Calculated properties

formula  space group  system  method  surface energy [J/m^2]
SnCoGe  F-43m  (110) slab, 14.5-Å-thick slab  DFT (PBEsol)  1.10
TiV3  Cmcm  (110) slab, 9.9-Å-thick slab  PET-OMAD-S (machine-learned potential)  2.23